[RPA@r²SCAN] orthorhombic Ba2SrCaO8 [Immm, No. 71] (remark: doubtful: the cell and its end members may not have kept one structure): energy of mixing from BaSrO4 and BaCaO4 in the Cmmm structure = -1.953 meV/atom